DFT results

RPBE predicts that diffusion of the N self-interstitial along the (10-12) twin boundary in WC-type TaN (remark: not checked against measurements) has a segregation energy from the same defect in bulk TaN (negative if bound) of -4.68 eV.